At the r2SCAN+rVV10 level, the Pd-Al-Ga compound Pd₄Al₃Ga₃ in P2/m (1 + 1 superlattice) (remark: doubtful: it includes the strain energy of another functional's geometry) shows a heat of formation of -0.67 eV/atom.
At the optPBE-vdW level, Bi₂Se₂ICl in P3m1 (2 + 2 superlattice) shows a heat of formation of -0.68 eV/atom.
According to SevenNet-l3i5 (machine-learned potential), Ba2Sr2AgAuO4F2 in C2/m (4 + 4 superlattice) has a heat of formation of -2.34 eV/atom.
At the OFR2 level, the barium strontium copper oxide BaSrCuO₃ in Pmmm (1 + 1 superlattice) (remark: doubtful: it includes the strain energy of another functional's geometry) shows a heat of formation of -2.13 eV/atom.